Task: estimate the PW91 result for a (10-10) film of AuCdSn2 (about 12 Å thick, orientation given in the ordered crystal's axes, with antimony in place of the outermost tin) (remark: doubtful).
Answer: electronic density of states near the Fermi level (within about 0.2 eV) 0.430 states/eV per atom

Task: estimate the PBEsol result for the RuIr (11-20) surface [#187] (8.1 Å slab).
Answer: electronic density of states near the Fermi level (within about 0.2 eV) 1.506 states/eV per atom

Q: What does PBE+D3(BJ) give for a sheet of VS2 (vanadium disulfide) [#164] (1L)?
A: The electronic density of states near the Fermi level (within about 0.2 eV) is 0.777 states/eV per atom.

Q: What does PBE give for a (001) film of In (indium) (approx. thickness 14 Å, Al instead of the outermost In)?
A: The electronic density of states near the Fermi level (within about 0.2 eV) is 0.512 states/eV per atom.

Q: What does rVV10 give for Mo2N (dimolybdenum nitride) [#166]?
A: The electronic density of states near the Fermi level (within about 0.2 eV) is 0.568 states/eV per atom and the Fermi-surface average of vF is 4.049 10⁵ m/s.

Task: estimate the PBE result for NiSi2 (nickel disilicide) [#225].
Answer: electronic density of states near the Fermi level (within about 0.2 eV) 0.294 states/eV per atom and Fermi-surface average of vF 6.612 10⁵ m/s

Task: estimate the BLYP result for the hexagonal nickel selenide (10-10) surface (6.3 Å slab).
Answer: electronic density of states near the Fermi level (within about 0.2 eV) 0.899 states/eV per atom

Task: estimate the PBEsol result for BaSrRh4Ge4 [#12].
Answer: electronic density of states near the Fermi level (within about 0.2 eV) 0.285 states/eV per atom, isotropic shear modulus μ (Hill approximation) 54.71 GPa, aggregate Young's modulus Y (VRH) 134.7 GPa, Poisson's ratio (Hill) 0.231, longitudinal acoustic velocity (polycrystalline average) 4.439 km/s and shear sound speed (polycrystalline) 2.626 km/s